Simulation summary

MACE-MPA-0 (machine-learned potential) run on ordered Sn0.75Ge0.25C [P-43m, no. 215] finished: mixing energy relative to Sn3Ge5 and Sn3C5 in the P-43m structure = -185.2 meV atom⁻¹